First-principles data

- zinc-blende gallium monoarsenide, complex of an arsenic-on-gallium antisite and boron incorporated on the gallium sublattice, charge 0, Cs symmetry, atom: the defect's B, with 4 As as neighbours: DFT-r2SCAN maximum eigenvalue of the atom's 3×3 on-site Hessian block (all other atoms frozen) 10.3 eV/Å², intermediate principal value of the onsite force-constant tensor Φii (all other atoms clamped) 9.47 eV/Å², on-site force constant along the softest direction (all other atoms fixed) 8.72 eV/Å²